DFT results

According to r2SCAN on HSE06 geometries, a H interstitial adjacent to substitutional Mg on the B site in h-BN (at the measured lattice, charge -1, spin 1/2, about Cs symmetry, nucleus: B with 3 N at 1.48 to 1.51 Å, with the most spin) (remark: this charge is never the stable one; in a test radical the isotropic part was over 25% off the all-electron value) has an isotropic ¹¹B hyperfine coupling a of 104 MHz and an axial ¹¹B hyperfine coupling b (A∥ = a + 2b) of 27.0 MHz.
At the DD-PBE0 on HSE06 geometries level, substitutional Mn on the Ga site adjacent to substitutional B on the Ga site in GaN (charge +1, spin 3/2, about C1 symmetry, nucleus: B with 4 N at 1.65 to 1.67 Å, part of the defect, 3.15 Å from the atom with the most spin) shows an isotropic ¹¹B hyperfine coupling a of 5.22 MHz, an axial ¹¹B hyperfine coupling b (A∥ = a + 2b) of 1.02 MHz, a quadrupole coupling eQVzz/h of ¹¹B of 0.19 MHz and a net spin on the atom (in its Voronoi cell) of 0.017 electrons.
According to DD-PBE0 on HSE06 geometries, substitutional C on the N site adjacent to substitutional B on the Al site in AlN (charge 0, spin 1/2, about C1 symmetry, nucleus: B with 1 C at 1.65 Å and 3 N at 1.66 to 1.69 Å, part of the defect, 1.65 Å from the atom with the most spin) has an isotropic ¹¹B hyperfine coupling a of -19.9 MHz, an axial ¹¹B hyperfine coupling b (A∥ = a + 2b) of 1.35 MHz, a quadrupole coupling eQVzz/h of ¹¹B of -1.11 MHz and a net spin on the atom (in its Voronoi cell) of -0.009 electrons.
At the HSE06 level, substitutional B on the Si site adjacent to substitutional B on the C site in 3C-SiC (No. 216) (3C polytype, charge -1, spin 1/2, about C3v symmetry, nucleus: B with 3 C at 1.70 Å, part of the defect, 2.06 Å from the atom with the most spin) (remark: in a test radical the isotropic part was over 25% off the all-electron value) shows an isotropic ¹¹B hyperfine coupling a of 11.3 MHz and an axial ¹¹B hyperfine coupling b (A∥ = a + 2b) of 17.6 MHz.